a free-standing (111) film of 6 cation layers cut from monoclinic (P21/c) HfO2, bare, doped with 2 La for Hf and 1 O vacancy per 49 Å² cell, dopants in the middle layers; r2SCAN+rVV10 (remark: not checked against measurements); mean change on doping in the bond vectors of cation layer 1, counted from the surface, mean of both faces: 0.06 Å; mean change on doping in the bond vectors of cation layer 2, counted from the surface, mean of both faces: 0.12 Å; mean change on doping in the bond vectors of cation layer 3, counted from the surface, mean of both faces: 0.39 Å
a free-standing (101) film of 6 cation layers cut from anatase (I41/amd) TiO2, 2×1 cell, bare, doped with 1 La for Ti and 1 F for O per 39 Å² cell, dopants in the second cation layer; r2SCAN+rVV10 (remark: not checked against measurements); layer-resolved mean bond-vector change on doping, cation layer 1 from the dopant side: 0.31 Å; layer-resolved mean bond-vector change on doping, cation layer 2 from the dopant side: 0.36 Å; layer-resolved mean bond-vector change on doping, cation layer 3 from the dopant side: 0.09 Å; layer-resolved mean bond-vector change on doping, cation layer 4 from the dopant side: 0.04 Å; layer-resolved mean bond-vector change on doping, cation layer 5 from the dopant side: 0.02 Å; layer-resolved mean bond-vector change on doping, cation layer 6 from the dopant side: 0.01 Å
freestanding 6-cation-layer (100) slab cleaved from bulk C2/m β-Ga2O3, indexed on a 12.2 × 3.0 × 5.8 Å cell, 2×1 cell, bare, doped with 1 Al for Ga per 35 Å² cell, dopants in the second cation layer; r2SCAN+rVV10 (remark: not checked against measurements); layer-resolved mean bond-vector change on doping, cation layer 1 from the dopant side: 0.02 Å; layer-resolved mean bond-vector change on doping, cation layer 2 from the dopant side: 0.04 Å; layer-resolved mean bond-vector change on doping, cation layer 3 from the dopant side: 0.01 Å; layer-resolved mean bond-vector change on doping, cation layer 4 from the dopant side: 0.00 Å; layer-resolved mean bond-vector change on doping, cation layer 5 from the dopant side: 0.00 Å; layer-resolved mean bond-vector change on doping, cation layer 6 from the dopant side: 0.00 Å
freestanding (110)-oriented rutile TiO2 (P42/mnm) film 6 cation layers thick, 2×1 cell, bare, doped with 1 Zn for Ti and 1 O vacancy per 38 Å² cell, dopants in the middle layers; r2SCAN+rVV10 (remark: not checked against measurements); mean change on doping in the bond vectors of cation layer 1, counted from the surface, mean of both faces: 0.01 Å; mean change on doping in the bond vectors of cation layer 2, counted from the surface, mean of both faces: 0.04 Å; mean change on doping in the bond vectors of cation layer 3, counted from the surface, mean of both faces: 0.29 Å